Calculated properties

crystal; symmetry; theory; result
tantalum dioxide; I41/a; r2SCAN; "frequency of the strongest IR mode 587 1/cm; intensity of the strongest infrared line 1362 km/mol; total IR intensity 3743 km/mol; maximum polar-mode LO frequency ω_LO 774 1/cm"
MgCd7Te8; F-43m; r²SCAN+rVV10; c_v at 298 K 0.212 J g⁻¹ K⁻¹